First-principles data

* TiCu3Zn [Cmcm]: r²SCAN real part of the dielectric function at 633 nm 0.59, imaginary part of the dielectric constant at a wavelength of 633 nm 18